Calculations on the (11-20) face of ZrNb3C3 (space group No. 160) (t_film = 6.3 Å) with DFT (PBEsol) yield a vacuum work function of 3.49 eV.

With DFT (r2SCAN), we obtain for the (10-10) face of Ba2SrS3 (space group No. 164) (t_film = 11.4 Å) an E_vac − E_CBM of 2.11 eV.